First-principles data

With SevenNet-0 (machine-learned potential), we obtain for Ti2MnCoSb2 (space group R3m) a lowest ω_opt(Γ) (< 0 if imaginary) of 75.71 cm^-1.
With DFT (r2SCAN), we obtain for Pt3W (space group R-3m) a ρ_calc of 20.77 g/cm^3, an average nearest-neighbor distance of 2.742 Å, an a-axis lattice constant of 2.785 Å, a unit-cell parameter c of 27.45 Å and a ⟨d⟩ from the W site to its 12 NNs of 2.756 Å.